YSc4Ir5 in P4/mmm, (101) slab, 9.5 Å film
functional: r2SCAN
average nearest-neighbor distance: 2.653 Å
geometric slab thickness excluding atomic radii: 8.442 Å
shortest interatomic distance: 2.542 Å

MgBiS2Br, thin (100)-oriented layer, about 13 Å thick (on the ordered crystal's own axes), with La for the outermost Bi
functional: MS-PBEl
ionisation energy: 3.63 eV

Y8Ag2Ga, thin (100)-oriented layer, about 8 Å thick (on the ordered crystal's own axes)
functional: mBEEF
DOS within ~0.2 eV of EF: 1.191 states/eV per atom

Sc3RuCo2Sn3 in P-62m, (10-10) slab, 6.4 Å film
functional: PBEsol
work function Φ: 3.86 eV

Ba2Au4ZnGa3 in C222, Si atom occupying a Ga lattice site (4-fold site), 1 in 9
functional: optPBE-vdW
remark: doubtful: it includes the strain energy of another functional's geometry
energy of substitution: 0.34 eV

TiPt6Ga in P4/mmm, neutral vacancy on the Pt sublattice (next to 4 Ga and 8 Pt), 32-atom cell
functional: r2SCAN
DOS within ~0.4 eV of EF: 0.469 states/eV per atom

Rb2ScAgF6 in I4/mmm, O atom occupying a F lattice site, 1 in 18
functional: HSE06
remark: doubtful: it includes the strain energy of another functional's geometry
energy of substitution: 3.84 eV

YSc4InN6 in Pm, neutral vacancy on the Sc sublattice (site 4 of 4), 24-atom cell
functional: r2SCAN
remark: doubtful: the moment doesn't fit the electron count, so bands are partly filled on this k-mesh
net magnetic moment of the simulation cell (spin only): 2.725 μ_B
maximum local spin moment: 0.531 μ_B

Y3PTe2 in P-3m1, (10-10) surface, 14.3 Å film
functional: PBEsol
E_surf: 1.17 J m-2

RuCo2AlC in P4/mmm
functional: r2SCAN
remark: doubtful
Hill shear modulus: 127.7 GPa
Hill-averaged Young's modulus: 323.4 GPa
single-crystal elastic constant C11: 380.9 GPa
single-crystal elastic constant C12: 161.7 GPa
single-crystal elastic constant C13: 115.6 GPa
single-crystal elastic constant C33: 535.3 GPa

CdZnSSe in R3m, neutral vacancy on the Zn sublattice (site 2 of 4), 48-atom cell, from the pure elements
functional: SOGGA
remark: doubtful: it includes the strain energy of another functional's geometry
E_form: 3.65 eV

CrHfCN in P3m1, neutral vacancy on the Cr sublattice (site 3 of 3), 48-atom cell, from the pure elements
functional: PBEsol
E_form: 3.44 eV

MgHf3N in Cmcm
functional: PET-OMAD-S (machine-learned potential)
Hill shear modulus: 62.78 GPa
Hill-averaged Young's modulus: 158.7 GPa
Poisson's ratio (Voigt–Reuss–Hill average): 0.264
longitudinal acoustic velocity (polycrystalline average): 4.234 km/s
transverse elastic wave velocity in the polycrystal: 2.398 km/s
θD from elastic constants: 306.1 K

CdHg3ZnSe5 in Imm2, (100) slab, 8.5 Å film
functional: SG4
ionisation energy: 5.27 eV

KLi2VO4 in I-42m
functional: HSE06
computed electronic band gap: 5.58 eV

Ti3Pt4Si4 in C2/m, Ga substituting for Si (next to 6 Pt and 3 Ti), 1 in 12
functional: optPBE-vdW
remark: doubtful: it includes the strain energy of another functional's geometry
energy of substitution: 0.33 eV

LaCrOSe2 in C2/m, (010) slab, 5.8 Å film
functional: r2SCAN
average nearest-neighbor distance: 2.287 Å
geometric slab thickness excluding atomic radii: 4.465 Å
shortest interatomic distance: 1.962 Å

BaRh2Zn2 in I4/mmm, (100) slab, 11.2 Å film
functional: PBEsol
remark: doubtful
DOS within ~0.2 eV of EF: 0.678 states/eV per atom

RuN2 in Pnnm, (100) slab, 10.2 Å film
functional: HSEsol+SOC
DOS within ~0.2 eV of EF: 0.292 states/eV per atom

SrCu3O4 in Cmmm, In substituting for Cu (site 1 of 2), 1 in 12
functional: r2SCAN
DOS within ~0.4 eV of EF: 0.119 states/eV per atom
degree of spin polarisation around EF: -35.55 %
maximum local spin moment: 0.559 μ_B

Cu2ZnZrSe4 in I-42m
functional: PBEsol
cell parameter a: 5.702 Å
unit-cell edge length c: 11.10 Å
volumetric mass density: 5.517 g/cm³
average nearest-neighbor distance: 2.424 Å
mean interatomic distance between copper and its 4 nearest neighbouring atoms: 2.398 Å

InNiO3 in Pnma, (001) slab, 10.2 Å film
functional: PBEsol
remark: doubtful
E_surf: 1.33 J m-2

SrGeV2O8 in C2/m
functional: r2SCAN
remark: doubtful
electron effective mass m*: 2.90 m_e

LiVSi2O6 pyroxene, (110) slab, 12.5 Å film
functional: PBEsol
DOS within ~0.2 eV of EF: 0.300 states/eV per atom
degree of spin polarisation around EF: 100 %
maximum local spin moment: 1.681 μ_B